Calculated properties

| formula | symmetry | system | functional | remark | initial-state La 3d BE shift vs. pristine bulk (one atom, 5.2 Å from defect center) [eV] | initial-state La 3d BE shift vs. pristine bulk (one atom, 5.4 Å from defect center) [eV] |
|---|---|---|---|---|---|---|
| hexagonal La2O3 | P-3m1 | Ge on La's site next to a vacancy of O, charge -1, on the O site with 4 La at 2.37 to 2.45 Å | r2SCAN | such values missed their lab check, which had only other elements | -0.24 | -0.40 |